Calculated properties

We ran r²SCAN on an O atom (bonded to 1 In, 1 Ga and 2 Zn; 2.93 Å from the defect) at an O vacancy holding one H (charge -1; as H on metal; the missing O was bonded to 1 In, 1 Ga and 1 Zn; nearest metals Zn at 1.5 Å, Ga at 1.6 Å, In at 2.4 Å, Ga at 3.1 Å and Zn at 3.3 Å) in a-InGaZnO (In:Ga:Zn = 1:3:2) (remark: not checked against measurements; a learned potential made the glass; the structure isn't a minimum in HSE06; metals trap two of the electrons, and in HSE06 such forms are almost never as stable as charge +1; without the cell's charged background, about 0.2 eV higher per unit of positive charge; with the core hole its sign may differ) and found that its initial-state ΔBE(O 1s) vs. the O mean in the defect-free film is 0.25 eV and its defect-induced initial-state shift in the O 1s binding energy of the same atom is -0.21 eV.

When an O atom (bonded to 1 Ga and 3 Zn; 3.86 Å from the defect) at interstitial H (charge -1; as H on metal; nearest metals Ga at 1.6 Å, Zn at 2.6 Å, Zn at 2.9 Å, Zn at 3.0 Å and Zn at 3.0 Å) in a-InGaZnO (In:Ga:Zn = 1:1:4) is calculated with r²SCAN (remark: not checked against measurements; a learned potential made the glass; usually not the lowest form at this charge; without the cell's charged background, about 0.2 eV higher per unit of positive charge; with the core hole its sign may differ), the initial-state ΔBE(O 1s) vs. the O mean in the defect-free film is 0.31 eV and the defect-induced initial-state shift in the O 1s binding energy of the same atom is 0.04 eV.

We ran r²SCAN on an O atom (bonded to 1 In, 2 Ga and 1 Zn; 2.72 Å from the defect) at an O vacancy holding one H (charge +1; as H on metal; the missing O was bonded to 2 Ga and 1 Zn; nearest metals Zn at 2.2 Å, Ga at 2.2 Å, Ga at 2.4 Å, Zn at 2.8 Å and Ga at 3.2 Å) in InGaZnO4 in the amorphous phase (remark: not checked against measurements; a learned potential made the glass; without the cell's charged background, about 0.2 eV higher per unit of positive charge; with the core hole its sign may differ) and found that its initial-state ΔBE(O 1s) vs. the O mean in the defect-free film is 0.32 eV and its defect-induced initial-state shift in the O 1s binding energy of the same atom is -0.01 eV.

When an O atom (bonded to 3 Ga; 2.87 Å from the defect) at an O vacancy (charge 0; the missing O was bonded to 4 Ga; nearest metals Ga at 1.3 Å, Ga at 1.6 Å, Ga at 2.3 Å, Ga at 2.3 Å and Ga at 3.4 Å) in a-In-Ga-O (cation ratio In:Ga = 1:5) is calculated with r²SCAN (remark: not checked against measurements; a learned potential made the glass; with the core hole its sign may differ), the initial-state ΔBE(O 1s) vs. the O mean in the defect-free film is -0.05 eV and the defect-induced initial-state shift in the O 1s binding energy of the same atom is -0.16 eV.

When an O atom (bonded to 1 In, 1 Ga and 2 Zn; 2.83 Å from the defect) at interstitial H (charge +1; as a hydroxyl; nearest metals Zn at 2.3 Å, Zn at 2.3 Å, Zn at 2.5 Å, In at 2.6 Å and In at 2.7 Å) in amorphous In-Ga-Zn oxide (In:Ga:Zn = 3:1:2) is calculated with r²SCAN (remark: not checked against measurements; a learned potential made the glass; without the cell's charged background, about 0.2 eV higher per unit of positive charge; with the core hole its sign may differ), the initial-state ΔBE(O 1s) vs. the O mean in the defect-free film is -0.35 eV and the defect-induced initial-state shift in the O 1s binding energy of the same atom is -0.24 eV.

When an O atom (bonded to 4 In; 2.93 Å from the defect) at an O vacancy (charge 0; the missing O was bonded to 3 In and 1 Ga; nearest metals Ga at 1.8 Å, In at 1.8 Å, In at 2.2 Å, In at 2.5 Å and Ga at 3.3 Å) in a-In-Ga-O (cation ratio In:Ga = 1:1) is calculated with r²SCAN (remark: not checked against measurements; a learned potential made the glass; with the core hole its sign may differ), the initial-state ΔBE(O 1s) vs. the O mean in the defect-free film is 0.11 eV and the defect-induced initial-state shift in the O 1s binding energy of the same atom is -0.06 eV.

We ran r²SCAN on an O atom (bonded to 1 In and 2 Ga; 3.79 Å from the defect) at interstitial H (charge -1; as H on metal; nearest metals Zn at 1.7 Å, Zn at 1.7 Å, In at 2.7 Å, In at 3.2 Å and Zn at 3.4 Å) in a-InGaZnO (In:Ga:Zn = 2:1:2) (remark: not checked against measurements; a learned potential made the glass; usually not the lowest form at this charge; without the cell's charged background, about 0.2 eV higher per unit of positive charge; with the core hole its sign may differ) and found that its initial-state ΔBE(O 1s) vs. the O mean in the defect-free film is 0.34 eV and its defect-induced initial-state shift in the O 1s binding energy of the same atom is -0.05 eV.

We ran r²SCAN on an O atom (bonded to 2 In, 1 Ga and 1 Zn; 2.84 Å from the defect) at an O vacancy holding one H (charge -1; as H on metal; the missing O was bonded to 1 In, 1 Ga and 1 Zn; nearest metals In at 1.7 Å, In at 2.0 Å, In at 2.3 Å, Zn at 2.3 Å and Zn at 3.7 Å) in a-InGaZnO (In:Ga:Zn = 5:1:6) (remark: not checked against measurements; a learned potential made the glass; the structure isn't a minimum in HSE06; metals trap two of the electrons, and in HSE06 such forms are almost never as stable as charge +1; without the cell's charged background, about 0.2 eV higher per unit of positive charge; with the core hole its sign may differ) and found that its initial-state ΔBE(O 1s) vs. the O mean in the defect-free film is 0.18 eV and its defect-induced initial-state shift in the O 1s binding energy of the same atom is 0.06 eV.

We ran r²SCAN on an O atom (bonded to 3 In and 1 Ga; 3.84 Å from the defect) at interstitial H (charge -1; as H on metal; nearest metals Ga at 1.6 Å, In at 2.5 Å, In at 2.7 Å, Ga at 3.2 Å and Ga at 3.3 Å) in amorphous In-Ga-Zn oxide (In:Ga:Zn = 3:2:1) (remark: not checked against measurements; a learned potential made the glass; usually not the lowest form at this charge; includes a lasting rearrangement of the glass; without the cell's charged background, about 0.2 eV higher per unit of positive charge; with the core hole its sign may differ) and found that its initial-state ΔBE(O 1s) vs. the O mean in the defect-free film is 0.61 eV and its defect-induced initial-state shift in the O 1s binding energy of the same atom is -0.06 eV.

When an O atom (bonded to 2 In and 2 Zn; 2.98 Å from the defect) at an O vacancy holding one H (charge +1; as H on metal; the missing O was bonded to 4 In; nearest metals In at 2.0 Å, In at 2.2 Å, In at 2.8 Å, In at 3.0 Å and In at 3.6 Å) in a-In-Zn-O (cation ratio In:Zn = 5:1) is calculated with r²SCAN (remark: not checked against measurements; a learned potential made the glass; without the cell's charged background, about 0.2 eV higher per unit of positive charge; with the core hole its sign may differ), the initial-state ΔBE(O 1s) vs. the O mean in the defect-free film is 0.30 eV and the defect-induced initial-state shift in the O 1s binding energy of the same atom is 0.24 eV.

When an O atom (bonded to 3 In; 2.99 Å from the defect) at an O vacancy (charge 0; the missing O was bonded to 3 In and 1 Zn; nearest metals In at 1.9 Å, In at 2.0 Å, In at 2.4 Å, Zn at 2.7 Å and Ga at 3.6 Å) in a-InGaZnO (In:Ga:Zn = 4:1:1) is calculated with r²SCAN (remark: not checked against measurements; a learned potential made the glass; it may ionize in a larger cell; with the core hole its sign may differ), the initial-state ΔBE(O 1s) vs. the O mean in the defect-free film is -0.59 eV and the defect-induced initial-state shift in the O 1s binding energy of the same atom is 0.08 eV.

We ran r²SCAN on an O atom (bonded to 1 Ga and 4 Zn; 3.95 Å from the defect) at an O vacancy holding one H (charge +1; as H on metal; the missing O was bonded to 1 Ga and 3 Zn; nearest metals Zn at 1.8 Å, Zn at 1.9 Å, Zn at 2.3 Å, Ga at 2.8 Å and Zn at 3.3 Å) in amorphous In-Ga-Zn oxide (In:Ga:Zn = 1:3:6) (remark: not checked against measurements; a learned potential made the glass; without the cell's charged background, about 0.2 eV higher per unit of positive charge; with the core hole its sign may differ) and found that its initial-state ΔBE(O 1s) vs. the O mean in the defect-free film is -0.30 eV and its defect-induced initial-state shift in the O 1s binding energy of the same atom is 0.08 eV.

We ran r²SCAN on an O atom (bonded to 3 In; 3.28 Å from the defect) at an O vacancy holding two H (charge +2; as one H on metal and a hydroxyl; the missing O was bonded to 3 In and 1 Zn; nearest metals Zn at 1.9 Å, In at 2.0 Å, In at 2.3 Å, In at 2.9 Å and Zn at 3.7 Å) in a-InGaZnO (In:Ga:Zn = 1:1:2) (remark: not checked against measurements; a learned potential made the glass; without the cell's charged background, about 0.2 eV higher per unit of positive charge; with the core hole its sign may differ) and found that its initial-state ΔBE(O 1s) vs. the O mean in the defect-free film is -0.07 eV and its defect-induced initial-state shift in the O 1s binding energy of the same atom is 0.21 eV.

When an O atom (bonded to 2 In and 2 Zn; 2.43 Å from the defect) at interstitial H (charge -1; as H on metal; nearest metals Zn at 1.7 Å, Zn at 1.8 Å, In at 2.1 Å, In at 3.1 Å and In at 3.3 Å) in a-InGaZnO (In:Ga:Zn = 2:1:1) is calculated with r²SCAN (remark: not checked against measurements; a learned potential made the glass; usually not the lowest form at this charge; without the cell's charged background, about 0.2 eV higher per unit of positive charge; with the core hole its sign may differ), the initial-state ΔBE(O 1s) vs. the O mean in the defect-free film is -0.09 eV and the defect-induced initial-state shift in the O 1s binding energy of the same atom is -0.31 eV.

We ran r²SCAN on an O atom (bonded to 3 Ga; 2.50 Å from the defect) at interstitial H (charge -1; as H on metal; nearest metals Ga at 1.6 Å, Ga at 2.2 Å, Ga at 2.5 Å, Ga at 2.6 Å and Ga at 3.2 Å) in Ga2O3 in the amorphous phase (remark: not checked against measurements; a learned potential made the glass; usually not the lowest form at this charge; includes a lasting rearrangement of the glass; without the cell's charged background, about 0.2 eV higher per unit of positive charge; with the core hole its sign may differ) and found that its initial-state ΔBE(O 1s) vs. the O mean in the defect-free film is 0.23 eV and its defect-induced initial-state shift in the O 1s binding energy of the same atom is 0.18 eV.

We ran r²SCAN on an O atom (bonded to 3 In; 2.17 Å from the defect) at interstitial H (charge +1; as a hydroxyl; nearest metals Zn at 2.3 Å, In at 2.5 Å, Zn at 2.6 Å, In at 2.6 Å and In at 2.8 Å) in a-InGaZnO (In:Ga:Zn = 2:2:1) (remark: not checked against measurements; a learned potential made the glass; without the cell's charged background, about 0.2 eV higher per unit of positive charge; with the core hole its sign may differ) and found that its initial-state ΔBE(O 1s) vs. the O mean in the defect-free film is -0.79 eV and its defect-induced initial-state shift in the O 1s binding energy of the same atom is 0.00 eV.

We ran r²SCAN on an O atom (bonded to 4 In; 2.87 Å from the defect) at interstitial H (charge -1; as H on metal; nearest metals In at 1.8 Å, In at 2.1 Å, In at 2.9 Å, In at 2.9 Å and In at 3.2 Å) in amorphous In-Ga-Zn oxide (In:Ga:Zn = 10:1:1) (remark: not checked against measurements; a learned potential made the glass; usually not the lowest form at this charge; without the cell's charged background, about 0.2 eV higher per unit of positive charge; with the core hole its sign may differ) and found that its initial-state ΔBE(O 1s) vs. the O mean in the defect-free film is 0.24 eV and its defect-induced initial-state shift in the O 1s binding energy of the same atom is 0.29 eV.

When an O atom (bonded to 2 In, 1 Ga and 1 Zn; 3.44 Å from the defect) at interstitial H (charge +1; as a hydroxyl; nearest metals In at 2.6 Å, In at 2.7 Å, Zn at 2.9 Å, In at 3.2 Å and In at 3.3 Å) in a-InGaZnO (In:Ga:Zn = 4:2:3) is calculated with r²SCAN (remark: not checked against measurements; a learned potential made the glass; without the cell's charged background, about 0.2 eV higher per unit of positive charge; with the core hole its sign may differ), the initial-state ΔBE(O 1s) vs. the O mean in the defect-free film is 0.73 eV and the defect-induced initial-state shift in the O 1s binding energy of the same atom is 0.01 eV.

We ran r²SCAN on an O atom (of a hydroxyl; neighbours Zn at 1.99 Å (which has 4 O), In at 2.19 Å (4 O), In at 2.35 Å (6 O); H at 1.010 Å; 1.01 Å from the defect) at an O vacancy holding two H (charge +2; as one H on metal and a hydroxyl; the missing O was bonded to 2 In and 1 Zn; nearest metals Zn at 1.9 Å, In at 2.0 Å, In at 2.3 Å, In at 3.2 Å and In at 3.4 Å) in a-In-Zn-O (cation ratio In:Zn = 1:1) (remark: not checked against measurements; a learned potential made the glass; without the cell's charged background, about 0.2 eV higher per unit of positive charge; with the core hole its sign may differ) and found that its initial-state ΔBE(O 1s) vs. the O mean in the defect-free film is 0.83 eV and its defect-induced initial-state shift in the O 1s binding energy of the same atom is 1.19 eV.

We ran r²SCAN on an O atom (bonded to 1 Ga and 2 Zn; to 2 Ga and 1 Zn without the defect; 1.61 Å from the defect) at interstitial H (charge -1; as a hydroxyl; nearest metals Ga at 2.4 Å, Zn at 2.5 Å, Zn at 2.5 Å, In at 2.5 Å and Zn at 2.6 Å) in a-InGaZnO (In:Ga:Zn = 2:1:3) (remark: not checked against measurements; a learned potential made the glass; it may ionize in a larger cell; metals trap two of the electrons, and in HSE06 such forms are almost never as stable as charge +1; includes a lasting rearrangement of the glass; without the cell's charged background, about 0.2 eV higher per unit of positive charge; with the core hole its sign may differ) and found that its initial-state ΔBE(O 1s) vs. the O mean in the defect-free film is -0.52 eV and its defect-induced initial-state shift in the O 1s binding energy of the same atom is -0.92 eV.

We ran r²SCAN on an O atom (bonded to 2 In and 1 Ga; 3.79 Å from the defect) at an O vacancy holding one H (charge +1; as H on metal; the missing O was bonded to 3 In and 1 Zn; nearest metals Zn at 1.6 Å, In at 2.1 Å, In at 2.6 Å, Zn at 3.0 Å and In at 3.0 Å) in a-InGaZnO (In:Ga:Zn = 5:1:3) (remark: not checked against measurements; a learned potential made the glass; without the cell's charged background, about 0.2 eV higher per unit of positive charge; with the core hole its sign may differ) and found that its initial-state ΔBE(O 1s) vs. the O mean in the defect-free film is -0.15 eV and its defect-induced initial-state shift in the O 1s binding energy of the same atom is 0.09 eV.

When an O atom (bonded to 3 Ga; 3.36 Å from the defect) at an O vacancy holding one H (charge -1; as H on metal; the missing O was bonded to 1 In and 2 Ga; nearest metals Ga at 1.5 Å, In at 1.6 Å, Ga at 2.3 Å, Ga at 3.3 Å and Zn at 3.6 Å) in a-InGaZnO (In:Ga:Zn = 1:4:1) is calculated with r²SCAN (remark: not checked against measurements; a learned potential made the glass; metals trap two of the electrons, and in HSE06 such forms are almost never as stable as charge +1; without the cell's charged background, about 0.2 eV higher per unit of positive charge; with the core hole its sign may differ), the initial-state ΔBE(O 1s) vs. the O mean in the defect-free film is 0.03 eV and the defect-induced initial-state shift in the O 1s binding energy of the same atom is 0.03 eV.

We ran r²SCAN on an O atom (bonded to 3 In; to 4 In without the defect; 3.98 Å from the defect) at an O vacancy (charge +2; the missing O was bonded to 3 In; nearest metals In at 2.1 Å, In at 2.5 Å, In at 3.3 Å, In at 3.4 Å and In at 3.5 Å) in In2O3 in the amorphous phase (remark: not checked against measurements; a learned potential made the glass; includes a lasting rearrangement of the glass; without the cell's charged background, about 0.2 eV higher per unit of positive charge; with the core hole its sign may differ) and found that its initial-state ΔBE(O 1s) vs. the O mean in the defect-free film is 0.13 eV and its defect-induced initial-state shift in the O 1s binding energy of the same atom is -0.01 eV.

We ran r²SCAN on an O atom (bonded to 3 Ga; 3.99 Å from the defect) at interstitial H (charge +1; as a hydroxyl; nearest metals Ga at 2.2 Å, Zn at 2.4 Å, Zn at 2.5 Å, Zn at 2.6 Å and Ga at 2.7 Å) in a-Ga-Zn-O (cation ratio Ga:Zn = 1:1) (remark: not checked against measurements; a learned potential made the glass; without the cell's charged background, about 0.2 eV higher per unit of positive charge; with the core hole its sign may differ) and found that its initial-state ΔBE(O 1s) vs. the O mean in the defect-free film is -0.22 eV and its defect-induced initial-state shift in the O 1s binding energy of the same atom is 0.05 eV.